r2SCAN+rVV10 gives a film of TlInS2(10-12) on NaInS2(10-14), lattice match 2 a work of separation of 0.434 J m-2, a smallest cross-interface atomic separation of 2.79 angstrom and an interfacial dipole energy of 0.250 eV.

r2SCAN+rVV10 predicts that Fm-3m Ir(100) on Pnnm CrB4(101), fit 2 has a work of separation of 4.89 J m-2, a smallest cross-interface atomic separation of 2.09 angstrom and a contact potential difference of 0.387 eV.

r²SCAN predicts that the (001) RaCu2O2 surface in I41/amd has a surface energy γ of 0.69 J m-2.

r2SCAN+rVV10 predicts that a film of TiSi2(010) [Fddd] on BaGeO3(001) has a smallest cross-interface atomic separation of 1.83 angstrom and an interfacial dipole energy of 2.55 eV.